Computed values

[r2SCAN+rVV10] trigonal BiBaNaCl6 (No. 149): ΔHf = -2.0 eV atom⁻¹
[r2SCAN+rVV10] tetragonal K2SbTe3 (No. 129): intermediate principal plasma energy normalized to the largest = 1